DFT results

We ran scalar-relativistic MP2 on an isolated Zr⁰–Pt⁰ atom pair (lowest-energy electronic solution found, head-on encounter, energy as E_CM) (remark: not checked against measurements; lacks spin-orbit coupling, which matters here; far from CCSD(T), as second order isn't enough) and found that its distance of closest approach at 1 eV is 1.704 Å, its distance of closest approach at 3 eV is 1.664 Å and its distance of closest approach at 10 eV is 1.561 Å.
We ran r2SCAN on Bi on Al's site in α-Al2O3 (space group R-3c) (charge -2, atom: Al with 6 O at 1.89 to 2.18 Å, 2.8 Å from the defect) and found that its ground-state Bader charge of Al is 2.45 e and its shift in the QTAIM atomic charge of Al from its value in the defect-free crystal is -0.06 e.